DFT results

OFR2 gives Ru2NiAl3 (P4/mmm) an average volume per atom of 12.8 Å^3/atom.
r2SCANh+SOC gives Ti2CN4 (P-3m1) (keeping the Hf2CN4 lattice) a computed smallest direct gap of 2.241 eV.
DFT-PBEsol gives Rb2PdOSe (Imm2) a polycrystalline transverse sound velocity of 1.522 km/s and a ΘD (elastic) of 178.0 K.
DFT (r2SCAN) predicts that ordered Ge0.5Si0.5O2 (Cmmm) has a lowest q = 0 optical phonon frequency ν_opt (minus sign if imaginary) of 195.8 cm⁻¹, an average lattice thermal conductivity at 300 K of 52.30 W/mK and a mean phonon thermal conductivity κph at 300 K, excluding phonon-isotope scattering of 54.74 W/mK.
MACE-MPA-0 (machine-learned potential) gives Ta5NbTe6 (P-62m) (remark: doubtful: it relaxed to a cell whose proportions differ from the given one's by over 8%) a bulk elastic modulus of 166 GPa.
r2SCAN-L gives HfZrMn4 (F-43m) a DOS near EF (about ±0.2 eV) of 0.987 states/eV per atom, a spin polarization around the Fermi energy of 47.26 % and a highest spin magnetic moment among all atomic sites of 1.210 μB.
PBEsol+SOC gives MoSi2-type Au2Al (+1% biaxial strain in (001), no Poisson relaxation) a DOS near EF (about ±0.2 eV) of 0.250 states/eV per atom, an average vF of 10.95 10⁵ m/s, a ΔE vs. the undeformed cell of 3.123 meV/atom and an average in-plane stress (σxx + σyy)/2 (tensile > 0) of 3.009 GPa.
DFT (r2SCAN) predicts that CsVOBrCl3 (P1) (-2% biaxial strain in the (100) plane) has an average volume per atom of 28.6 Å^3/atom.
TASK predicts that WFe2Ni (P4/mmm) (under 7.5 GPa) has a DOS near EF (about ±0.2 eV) of 0.567 states/eV per atom, an average vF of 3.597 10⁵ m/s, a spin polarization around the Fermi energy of -15.84 % and a highest spin magnetic moment among all atomic sites of 1.943 μB.
WC predicts that ScGaAl2N4 (P-42m) ((001) plane strained biaxially by +1.5%) has a computed bandgap of 2.86 eV.
DFT-PBEsol predicts that CoPS (Pmn21) (ε_[100] = -1%, uniaxial) has an average volume per atom of 13.0 Å^3/atom.
PET-OMat-S (machine-learned potential) gives Tl2HfBr2I4 (C2/m) an average volume per atom of 42.0 Å^3/atom.
MACE-MPA-0 (machine-learned potential) gives K2ScO6Cl (Fm-3m) an average volume per atom of 12.0 Å^3/atom.
hybrid DFT (HSE06) predicts that ordered MnSe0.125Te0.875 (P3m1) (remark: not the ground state) has a highest spin magnetic moment among all atomic sites of 4.710 μB.
rSCAN gives BaSnTe2 (R-3m) (remark: doubtful) a direction-averaged hole mass mh (harmonic mean) of 0.359 m_e.
DFT-PBEsol predicts that Hf2NbSb (P4/mmm) (remark: without LO-TO splitting) has an ω_max(Γ) of 204 cm⁻¹.
DFT (r2SCAN) gives LaTi2Ir2 (Fmmm) a DOS near EF (about ±0.4 eV) of 0.871 states/eV per atom.
DFT-PBEsol gives RbLi2ScAs2 (P-3m1) (remark: doubtful) an average high-frequency dielectric constant of 12.56 and a n_avg (long-wavelength limit, mean over directions) of 3.544.
r2SCAN+rVV10 gives Pb4Zr3O10 (I4/mmm) an E_f of -2.51 eV per atom.
DFT (LDA) predicts that stannite-type Ag2ZnSnS4 ((110) plane strained biaxially by -1%) has a ΔE vs. the undeformed cell of 1.580 meV/atom and an average in-plane stress (σxx + σyy)/2 (tensile > 0) of -1.088 GPa.
OFR2 predicts that Ru2CuAl (Fm-3m) has an E_f of -0.07 eV per atom.
PET-OMAD-S (machine-learned potential) gives TiIrRhCu (Pmmm) an average volume per atom of 13.3 Å^3/atom.
PET-MAD-S 1.6 (machine-learned potential) gives CsRbMg2P2 (P4mm) an average volume per atom of 28.0 Å^3/atom.
OFR2 gives ZnTe (+0.75% shear deformation between [110] and [001]) a computed smallest direct gap of 1.539 eV. In the lab, unstrained ZnTe (cubic, F-43m) shows a band gap of 2.26 eV (300 K).